ZnInGaO4 (indium gallium zinc oxide) (space group R3m), Sb_Zn, ordered structure, +1 charge state; HSE06 (remark: its small supercell probably lowers the symmetry); separation between antimony and its 4th closest neighboring oxygen atom: 2.15 Å; k_stretch(Sb–O) for the 4th nearest O: 5.1 eV/Å²; separation between antimony and its 5th closest neighboring oxygen atom: 2.38 Å; k_stretch(Sb–O) for the 5th nearest O: -1.2 eV/Å²